Computed values

[BLYP] Ni6Ru3W2Mo (space group C2/m, No. 12) (remark: doubtful: it includes the strain energy of another functional's geometry): energy of mixing from WRuNi2 and MoRuNi2 in the P4/mmm structure = -0.783 meV/atom